Calculations on Al4 Cu1 Pt3 Sr2 (P-4m2) with DFT (r2SCAN) yield an elastic constant (C11) of 139 GPa, an elastic constant (C12) of 65.7 GPa, an elastic constant (C13) of 86.8 GPa, an elastic constant (C33) of 127 GPa and an elastic constant (C66) of 17.6 GPa.

Calculations on Ca6AuZn (I4/mmm) with DFT (r2SCAN) yield an elastic constant (C11) of 43.1 GPa, an elastic constant (C12) of 20.1 GPa, an elastic constant (C13) of 16.8 GPa, an elastic constant (C33) of 40.6 GPa, an elastic constant (C44) of 15.9 GPa and an elastic constant (C66) of 19.7 GPa.

With DFT (r2SCAN), we obtain for Mn1 Pt3 Sc2 Si4 (P-4m2) an elastic constant (C11) of 208 GPa, an elastic constant (C12) of 106 GPa, an elastic constant (C13) of 132 GPa, an elastic constant (C33) of 250 GPa, an elastic constant (C44) of 63.0 GPa and an elastic constant (C66) of 77.1 GPa.

With DFT (r2SCAN), we obtain for anticotunnite Mg₂Si an elastic constant (C44) of 17.1 GPa, an elastic constant (C55) of 38.9 GPa and an elastic constant (C66) of 20.5 GPa.

Calculations on Cu3 Pd2 Y2 (C2/m) with DFT (r2SCAN) yield an elastic constant (C44) of 54.2 GPa, an elastic constant (C55) of 29.3 GPa, an elastic constant (C66) of 31.1 GPa, an elastic constant (C15) of -12.7 GPa, an elastic constant (C25) of -2.3 GPa and an elastic constant (C35) of 4.3 GPa.

Calculations on Ti5Sn3 (P63/mcm) with DFT (r2SCAN) yield an elastic constant (C11) of 197 GPa, an elastic constant (C12) of 117 GPa, an elastic constant (C13) of 45.6 GPa, an elastic constant (C33) of 221 GPa and an elastic constant (C44) of 52.7 GPa.

Calculations on Ag1 Ca4 Mg1 (P4/mmm) with DFT (r2SCAN) yield an elastic constant (C11) of 45.2 GPa, an elastic constant (C12) of 11.3 GPa, an elastic constant (C13) of 19.3 GPa, an elastic constant (C33) of 33.5 GPa, an elastic constant (C44) of 16.1 GPa and an elastic constant (C66) of 9.4 GPa.

With DFT (r2SCAN), we obtain for As2 V1 (C2/m) an elastic constant (C44) of 129 GPa, an elastic constant (C55) of 100 GPa, an elastic constant (C66) of 91.7 GPa, an elastic constant (C15) of 6.2 GPa, an elastic constant (C25) of 16.8 GPa and an elastic constant (C35) of -13.0 GPa.